r²SCAN gives amorphous Zn49Sn39Zr12 oxide (remark: a learned potential made the glass) a static dielectric constant of 16.6. r²SCAN gives amorphous Ta2O5-ZrO2 (49.3 mol% Ta2O5, balance ZrO2) (remark: a learned potential made the glass) a static dielectric constant of 21.4. r2SCAN with HSE06's shift predicts that amorphous La2O3-Nb2O5 (50 mol% Nb2O5, balance La2O3) (remark: a learned potential made the glass) has a calculated Tauc gap of 4.60 eV and a refractive index at 633 nm of 2.098. r2SCAN with HSE06's shift predicts that amorphous H0.46C0.19N0.19Si0.16 (2.054 g/cm3) (remark: a learned potential made the glass; this method failed a lab check: refractive index) has a refractive index at 633 nm of 1.921. r2SCAN with HSE06's shift gives amorphous As50Se32In10Ge8 (remark: a learned potential made the glass; this method failed a lab check: Tauc gap, between like materials) a calculated Tauc gap of 0.985 eV. r²SCAN predicts that Fe58B26Ta16 glass (remark: a learned potential made the glass) has a density of 9.626 g/cm³, a mean coordination of 12.0, a mean bond length of 2.506 Å and a formation energy of -0.0377 eV/atom. r2SCAN+D3 gives amorphous Se53.3Te28.7Ga10Si8 (remark: a learned potential made the glass) a formation energy of -0.185 eV/atom. r2SCAN with HSE06's shift predicts that amorphous Hf74Ga15Nb11 oxide (remark: a learned potential made the glass) has a calculated Tauc gap of 4.47 eV and a refractive index at 633 nm of 2.081.